Co₁₅Ni₂Pd (No. 162) was studied in r²SCAN, where its rigidity modulus equals 95 GPa and its elastic modulus (E) equals 247 GPa.
HfSe (No. 194) was studied in r²SCAN+rVV10, where its D_calc equals 10.97 g/cc, its formation energy with respect to competing phases equals 303 meV per atom, its cohesive energy (E_coh) equals 5.77 eV per atom and its density of states at the Fermi level equals 0.06 per eV per atom.